DFT results

Tl$_{4}$Ca$_{3}$O$_{9}$ (space group C2/m, monoclinic) (temperature: 300) was studied in self-consistent phonons (a learned potential corrected by r2SCAN+rVV10, on DFT's structure as the potential relaxed it when warm), where its static ω$_{min}$ in the supercell (SCPH, r2SCAN-corrected ML potential, T = 300 K) equals 28 cm⁻¹, its static frequency of the softest cell-doubling mode at 300 K (SCPH, r2SCAN-corrected potential) equals 44 cm⁻¹, its static-limit frequency of the softest q = 0 optical phonon at 300 K from SCPH with a machine-learned force field corrected to r²SCAN equals 28 cm⁻¹, its static frequency of the lowest zone-center optical phonon, if polar, at 300 K (SCPH, r2SCAN-corrected potential) equals 28 cm⁻¹, its anharmonicity measure σ at 300 K from SCPH with an r2SCAN+rVV10-corrected potential equals 0.26 and its SCPH atomic volume at 300 K using an r2SCAN-corrected potential equals 13.96 Å³ per atom.